* reaction Ru(CH2CHCHCH2)(PhEt)* + O* → Ru(PhEt)* + CH2CHCHCH2O* on Ru(10-15) precovered with 5.9 O per nm², 1.69 nm² cell, PhEt: ethylbenzene: rev-vdW-DF2 (remark: this method missed its lab check on clean surfaces' barriers; the layer rearranges into a higher form than its reference, and a lower one may exist; the search may have missed a lower arrangement of the layer; only an estimate, as no saddle converged) barrier height from the separately adsorbed reactants 0.45 eV
* reaction MoH2Cp2* + O* → MoH2(Cp)* + cyclo[CH(O)CHCHCHCH]* on Mo(110) precovered with 11.4 O per nm², 1.75 nm² cell: r2SCAN+rVV10//rev-vdW-DF2 (remark: the same calculation in rev-vdW-DF2 missed its lab check on clean surfaces' barriers; an adsorbate's ring lies on the surface, and has nearly left its metal; the layer rearranges into a lower form than its reference; the layer has a lower arrangement that the search missed; the barrier may be far too high, as the path may not begin at the reactant's lowest pose; the barrier may be too low, as DFT didn't follow the whole path; DFT didn't follow the whole path) barrier height from the separately adsorbed reactants 2.22 eV
* the reaction Rh(acac)(cod)* + O* → Rh(cod)* + CH3C(O)2CHC(CH3)O* on Rh(111) precovered with 7.6 O per nm², 1.57 nm² cell, acac: acetylacetonate, cod: 1,5-cyclooctadiene: rev-vdW-DF2 (remark: this method missed its lab check on clean surfaces' barriers; the layer rearranges into a higher form than its reference, and a lower one may exist; the layer has a lower arrangement that the search missed; the barrier may be too high, as the path starts above the reactants' lowest state; the search may have missed a lower arrangement of the layer; the barrier may be too low, as DFT didn't follow the whole path; DFT didn't follow the whole path) barrier height from the separately adsorbed reactants 1.74 eV
* the reaction CCCH2CH2CHO* + O* → CCCH2CH2CO* + OH* on Ir(100): r2SCAN+rVV10//rev-vdW-DF2 (remark: the same calculation in rev-vdW-DF2 missed its lab check) barrier height from the separately adsorbed reactants 0.62 eV